Simulation summary

| crystal | space group | system | method | remark | result |
|---|---|---|---|---|---|
| ordered Mg0.5Zn0.5Te | P-4m2, No. 115 | N_Te defect | r²SCAN+rVV10 with HSE06 band edges | further charges may be stable | (0/-1) CTL above the VBM 0.25 eV; (0/-1) CTL below the CBM 2.30 eV |
| Mn4Co11Ga5 | R-3m, No. 166 | one cobalt and one manganese atom with their lattice sites swapped, charge: 0 | r²SCAN | - | E_f (close antisite pair) -0.11 eV |
| molybdenum(III) oxide | R-3c, No. 167 | - | r²SCAN+U | - | total magnetic moment per atom 0.00 Bohr magnetons per atom |
| Ru4Si3 (001) | Pnma, No. 62 | RuSi termination above RuSi and Ru | r²SCAN | - | specific surface energy 2.33 J m⁻² |
| Mg2C | Fm-3m | (110) surface, ending in half a plane of Mg2C over Mg2C, from the bulk band edges | r²SCAN | - | VBM depth below vacuum 3.88 eV |
| Ta2AuAl (001) | I4/mmm, No. 139 | AuAl termination above 2 Ta and, on the other side, 2 Ta termination above AuAl | r²SCAN | - | mean surface energy γ 2.46 J m⁻²; mean tensile surface stress averaged over in-plane directions 2.3 N/m |
| C9H11ClCuN6 | Pmn21 | (100) surface, ending in H over H, CN, 2 C, 2 H, N and CuC3N2H3Cl, from the bulk band edges | r²SCAN+rVV10 | - | CBM depth below vacuum 0.67 eV |
| CaHgI4 | P2/m, No. 10 | - | r²SCAN+rVV10 | - | electron affinity of the monolayer 4.99 eV; monolayer thickness excluding van der Waals radii 3.62 Å; bulk interlayer spacing 6.95 Å; closest atomic contact between neighboring layers 4.22 Å |